DFT results

r²SCAN run on FrAu2CuSe2 (C2/m), -2% uniaxial strain along [010] finished: longest Fr–neighbour distance in the first coordination sphere = 4.570 angstrom